Computed values

| formula | symmetry | case | method | remark | result |
|---|---|---|---|---|---|
| β-gallium oxide | - | interstitial palladium atom | HSE06 hybrid DFT | - | r_min(Pd–O), charge state q = +4 1.95 angstrom; r_min(Pd–O), charge state q = +2 1.94 angstrom; r_min(Pd–O), charge state q = +1 1.98 angstrom; r_min(Pd–O), charge state q = 0 1.97 angstrom |
| monoclinic zirconia | - | substitutional palladium impurity at the zirconium site | DD-RSH-CAM | - | r_min(Pd–O), charge state q = -3 2.10 angstrom; Pd off-site displacement, q = -3 0.73 angstrom; r_min(Pd–O), charge state q = -4 1.95 angstrom; Pd off-site displacement, q = -4 1.28 angstrom |
| B-tantalum pentoxide | #15 | interstitial palladium atom | HSE06 hybrid DFT | - | r_min(Pd–O), charge state q = +4 1.92 angstrom; r_min(Pd–O), charge state q = +3 1.96 angstrom; r_min(Pd–O), charge state q = +2 2.10 angstrom; r_min(Pd–O), charge state q = +1 2.04 angstrom; r_min(Pd–O), charge state q = 0 1.98 angstrom |
| polar orthorhombic hafnium oxide | #29 | substitutional palladium impurity at the hafnium site | r2SCAN meta-GGA | this charge state isn't settled | r_min(Pd–O), charge state q = -2 2.15 angstrom; Pd off-site displacement, q = -2 0.26 angstrom |